formula; case; theory; remark; result
gaseous YFCl2; name: dichlorofluoroyttrium; binary-encounter-Bethe (BEB) theory on G0W0 levels//ωB97X-D3(BJ); not checked against measurements; "peak electron-impact total ionization cross section (TICS) 12.1 Å²; peak position of the electron-impact ionization cross section 74 eV"
protonolysis reaction ZrCl4(g) + CH3CH2OH(g) → Zr(CH3CH2O)Cl3(g) + HCl(g); -; r2SCAN-D4//ωB97X-D3(BJ); "the same calculation in ωB97M-V missed its lab check on activation energies; the saddle lies below the separated products"; activation enthalpy at 298 K relative to the separated reactants on the singlet surface -12.5 kJ mol⁻¹
the reaction Ir(cod)(Cp)* + H* → Ir(cod)* + CpH* on Ir(100); cod: 1,5-cyclooctadiene; r2SCAN+rVV10//rev-vdW-DF2; "the same calculation in rev-vdW-DF2 missed its lab check; the path may rise further; only an estimate, as no saddle converged"; E_act vs. separately adsorbed reactants 0.42 eV
Ta54Si36N10 in the amorphous state; melt-quenched, frozen ions; PBEsol + Kubo-Greenwood; "the same calculation in r2SCAN missed its lab check on glasses; quenched so fast that a real film may be bonded otherwise; a learned potential made the glass"; residual electrical resistivity 180 uOhm cm
hydroxylated α-cristobalite SiO2(101) (single silanols, 4.9 OH/nm²); "reaction Zn-O-H* + GaMe3 → Zn-O-GaMe2* + CH4 (next cycle's ligand exchange; following O-H* + ZnMe2 → O-ZnMe* + CH4 and then O-ZnMe* + H2O → O-Zn(OH)* + CH4; the grafted Zn is bonded to one O and one OH of the surface), lateral cell size 1.63 nm²"; r2SCAN+rVV10; -; "top of the slab's occupied states referenced to vacuum after the step once any gaseous product has left -6.51 eV; vacuum-aligned lowest empty level of the slab after reaction and purge of any gaseous product -1.69 eV; outward dipole of the supercell after the reaction and removal of any gaseous by-product, minus that of the pre-reaction surface 0.13 e Å"
ferroelectric strontium bismuth tantalum oxide; barium-for-strontium substitution (BaSr); r²SCAN; -; QTAIM charge of the Ba atom with the defect in the 0 charge state 1.56 e
cubic diamond (carbon); vacancy–silicon defect pair (VC–SiC), spin magnetic moments of 1 and 0 μB in charge states -1 and -2, respectively; r²SCAN; -; "mass-weighted displacement ΔQ between charge states -1 and -2 0.20 amu^½ Å; maximum ionic displacement between the -1 and -2 charge states 0.02 Å"
gaseous AcOEt; name: ethyl acetate; binary-encounter-Bethe (BEB) theory on G0W0 levels//ωB97X-D3(BJ); this method missed its lab check; peak electron-impact total ionization cross section (TICS) 13.6 Å²
amorphous ternary oxide containing indium and zinc in a mole ratio of 1 to 1; "O atom (bonded to 2 In and 1 Zn; 3.20 Å from the defect) at an O vacancy with one H 2.3 Å away (charge -1; as H on metal; the missing O was bonded to 1 In and 3 Zn; the metals nearest to the vacant site are In at 1.5 Å, Zn at 1.7 Å, Zn at 1.9 Å, Zn at 2.4 Å and Zn at 3.4 Å)"; r²SCAN; "not checked against measurements; a learned potential made the glass; it may ionize in a larger cell; metals trap two of the electrons, and in HSE06 such forms are almost never as stable as charge +1; without the cell's charged background, about 0.2 eV higher per unit of positive charge; with the core hole its sign may differ"; "O 1s BE shift (initial state only) vs. mean O BE of the defect-free film 0.25 eV; initial-state ΔBE(O 1s) vs. the same atom without the defect 0.35 eV"
AlClI2 adsorbed on the Al/Cu-terminated (101) surface of θ-CuAl2; -; rev-vdW-DF2; some starts fell apart, so it may be short-lived; "minimum adsorbate–surface Al–Cu distance 2.34 Å; shortest bond between an Al atom of the adsorbate and an Al atom of the surface 3.16 Å; minimum adsorbate–surface I–Al distance 2.69 Å; Al–Cl bond length in the adsorbate 2.13 Å; largest Al-I bond length inside the adsorbate 2.87 Å"
Ge (Fd-3m) substitutionally doped with 1.4×10²¹ cm⁻³ V (3.12 at.%); neutral dopants in a periodic supercell, undoped r2SCAN lattice parameters, without SOC, CBM taken at L; HSE06 on r2SCAN geometries; this method missed its lab check; "blue shift of the absorption edge of the undoped host at the same hole concentration in jellium 0.847 eV; hole optical effective mass (undoped host, same hole concentration, jellium background) 0.317 m0; unscreened ħω_p (undoped host, same hole concentration in jellium) 2.44 eV"
non-crystalline Hf0.5Zr0.5O2 layer over a non-crystalline SiO2 underlayer; "interstitial H (charge -1; 3.0 Å into the amorphous Hf0.5Zr0.5O2 from the interface; nearest its centre are H at 0.0 Å, Zr at 2.0 Å and Zr at 2.1 Å) in a stack"; PBEsol on HSE06 geometries; "atoms' shifts narrowly missed their lab check; one small model of the interface"; defect-induced Zr 3d BE shift in the initial-state approximation (one atom, 3.8 Å from the defect center) -0.22 eV